| crystal | theory | remark | result |
|---|---|---|---|
| orthorhombic Ca$_2$SnO$_4$(010) covered by β-K$_2$SO$_4$(100) | r2SCAN+rVV10 | - | work of separation 0.873 J/m²; shortest distance across 2.44 Å; interface dipole -1.07 eV |
| hexagonal AlN(10$\bar{1}$0) covered by fcc Ag(100) | r2SCAN+rVV10 | this method failed a lab check: work of separation | work of separation 1.47 J/m² |
| Pbam Ru5Si3(010) on Pnnm InS(100) | r2SCAN+rVV10 | this method failed a lab check: work of separation | work of separation 1.63 J/m² |
| CdSb-type ZnAs(010) covered by tetragonal CuAlS$_2$(101) | r2SCAN+rVV10 | - | work of separation 0.624 J/m²; shortest distance across 2.33 Å; interface dipole 0.640 eV |
| hexagonal GaN(0001)A covered by benitoite-type BaTiSi$_3$O$_9$(0001) | r2SCAN+rVV10 | - | work of separation 2.34 J/m²; shortest distance across 1.65 Å; interface dipole -1.06 eV |
| fluorite-type HgF$_2$(100) covered by α-MoB(001) | r2SCAN+rVV10 | this method failed a lab check: work of separation | work of separation 2.19 J/m² |
| cubic BaSnO$_3$(100) covered by rock-salt NiO(100) | r2SCAN+rVV10 | - | work of separation 2.53 J/m²; shortest distance across 2.11 Å; interface dipole 0.469 eV |
| hexagonal Al$_5$C$_3$N(0001) covered by cubic BaF$_2$(111) | r2SCAN+rVV10 | - | work of separation 0.596 J/m²; shortest distance across 1.91 Å; interface dipole -1.35 eV |
| Re(0001) on a Ta-terminated TaN(0001) (ε-TaN type) substrate | r2SCAN+rVV10 | - | work of separation 6.04 J/m²; work of adhesion (at most twice the metal's surface energy) 6.04 J/m²; contact angle 27.9 degrees; spacing 2.11 Å |
| cubic V$_3$Sb(110) covered by fcc Pt(110) | r2SCAN+rVV10 | - | work of separation 7.00 J/m²; shortest distance across 2.37 Å; contact potential 1.59 eV |
| tetragonal Ba$_2$CaWO$_6$(001) covered by orthorhombic SrHfO$_3$(010) | r2SCAN+rVV10 | - | work of separation 2.81 J/m²; shortest distance across 1.99 Å; interface dipole 1.63 eV |
| cubic SiC$_2$N$_4$(110) covered by cubic ScN(100) | r2SCAN+rVV10 | - | work of separation 0.147 J/m²; shortest distance across 2.25 Å; interface dipole -0.887 eV |